Simulation summary

rhombohedral Ga₃Al₂PAs₄ (space group R3m), constrained to the In₃Al₂PAs₄ lattice
functional: r²SCAN
remark: without LO-TO splitting
top optical phonon: 331 cm-1

triclinic In₅GaAs₃PSb₂ (space group P1), ε_biax = +2.4% in the (010) plane
functional: PET-MAD-S 1.6 (machine-learned potential)
remark: without LO-TO splitting
top optical phonon: 292 cm-1

rhombohedral CuSnBiTe (space group R3m)
functional: PET-MAD-S 1.6 (machine-learned potential)
remark: without LO-TO splitting
top optical phonon: 185 cm-1

orthorhombic BaAg₂SnS₄ (space group I222), -2.4% [010] uniaxial strain
functional: PBEsol
remark: without LO-TO splitting
top optical phonon: 344 cm-1